Simulation summary

- a-HfO2 slab with 6.7 surface OH per nm², reaction O-H* + GaCl3 → O-GaCl2* + HCl at a full inhibitor layer of aniline (bound by aniline + OH* → C6H6N* + H2O; 4.2 per nm²), in-plane cell area 1.19 nm², pressure of the gas 10 Pa: transition-state theory on HSE06-D3(BJ)//r2SCAN+rVV10 (remark: not checked against measurements; one patch of a glass that a learned potential made; with estimated vibrations) log10 of the rate constant of the reaction from the adsorbed state in s⁻¹ (250 °C) -3.3
- bare tungsten(110), reaction [C4H9S]* + Hf(NEtMe)4 → NEtMe* + [C4H9S]Hf(NEtMe)3 (Hf(NEtMe)4 = tetrakis(ethylmethylamido)hafnium) at a full inhibitor layer of butanethiol (bound by BuSH → C4H9S* + ½ H2; 6.1 per nm²), in-plane cell area 1.48 nm², pressure of the gas 10 Pa: transition-state theory on optB88-vdW//r2SCAN+rVV10 (remark: not checked against measurements; an inhibitor lifts off the surface, over an unknown barrier; from a constrained structure, not a true saddle; with estimated vibrations) log10 of the rate constant of the reaction from the adsorbed state in s⁻¹ (250 °C) -79.3
- methyl-functionalized amorphous SiO2 (model of SiOCH) with 2.8 Si-CH3/nm² and 1.4 OH/nm², reaction O-H* + Ru(EtCp)(dmpd) → O-Ru(EtCp)* + Hdmpd (Ru(EtCp)(dmpd) = (2,4-dimethylpentadienyl)(ethylcyclopentadienyl)ruthenium) at a full inhibitor layer of bis(dimethylamino)dimethylsilane (bound by SiMe2(NMe2)2 + H* → SiC4H12N* + C2H7N; 0.7 per nm²), in-plane cell area 1.45 nm², pressure of the gas 10 Pa: transition-state theory on optB88-vdW//r2SCAN+rVV10 (remark: not checked against measurements; a spectator ligand has slipped on or left its metal; from a constrained structure, not a true saddle; one patch of a glass that a learned potential made; the slab may have a lower form; the top may be a constrained point on the way into the layer; with estimated vibrations) log10 of the rate constant of the reaction from the adsorbed state in s⁻¹ (250 °C) -1.9, log10 of the reverse rate constant in s⁻¹ (250 °C) 5.5